DFT results

formula  method  remark  result
one H atom on a free-standing trigonal prismatic (1H) WSe$_{2}$ monolayer with one top-plane Se atom removed  HSE06-D3(BJ) on r²SCAN+rVV10 geometries  r2SCAN+rVV10 missed the one such barrier measured; the highest hop lies on one face, not in the crossing; partly strain, at r2SCAN+rVV10's lattice constant  ΔE‡ for passage from above, landing-site reference 2.53 eV; bottom-to-top penetration barrier from the landing site 0.39 eV; transition-state energy for permeation relative to the free atom -0.16 eV; saddle-point energy for passage through the sheet, referenced to ½ H$_{2}$ 2.10 eV
one In atom on free-standing pristine graphene sheet under 4% biaxial tension  r²SCAN+rVV10  not checked against measurements  out-of-plane migration barrier through the layer from the landing site 10.45 eV
Ca single atom on a free-standing 1H-WS$_{2}$ monolayer with a single O-for-S substitution in the top S layer  RPBE on r²SCAN+rVV10 geometries  not checked against measurements; assumes that the spin changes freely  ΔE‡ for downward passage through the sheet, relative to the landing site on the upper face 7.45 eV; E$_{a}$ for penetration of the sheet from below, from the landing site 6.83 eV
one Nb atom on free-standing monolayer 1H-WSe2 with two neighbouring Se vacancies in the upper face  rev-vdW-DF2 on r²SCAN+rVV10 geometries  not checked against measurements; the top is a crossing of two electronic states; from below, a trap on the path costs more to leave; leaving the opening costs more; this method shows no barrier at that structure  E$_{a}$ for penetration of the sheet from below, from the landing site -0.11 eV
one C atom on free-standing graphene with a divacancy rebuilt as three pentagons and three heptagons  r²SCAN+rVV10  r2SCAN+rVV10 missed the one such barrier measured; bonds of the sheet break open; may not be converged; only between two bound sites, not for getting free; leaving the opening costs more; changing places with one of the sheet's atoms may be far easier  sheet-crossing barrier E$_{b}$ referenced to the landing site 0.36 eV
1H-MoSe$_{2}$ monolayer, free-standing, with one top-side Se point vacancy and one Nb atom  HSE06+rVV10 on r²SCAN+rVV10 geometries  not checked against measurements; from below, a trap on the path costs more to leave; the highest hop lies on one face, not in the crossing; assumes that the spin changes freely  ΔE‡ for downward passage through the sheet, relative to the landing site on the upper face 3.74 eV; E$_{a}$ for penetration of the sheet from below, from the landing site 0.59 eV
one Re atom on free-standing monolayer 1T-ZrS2 with one S vacancy in the upper face  r²SCAN+rVV10  not checked against measurements; a trap on the path costs more to leave  ΔE‡ for downward passage through the sheet, relative to the landing site on the upper face 1.30 eV; E$_{a}$ for penetration of the sheet from below, from the landing site 2.16 eV